Task: estimate the GFN1-xTB (tight binding) result for orthorhombic W3S8O in Cmmm (at a pressure of 2 GPa).
Answer: atomic volume 26.0 Å³/atom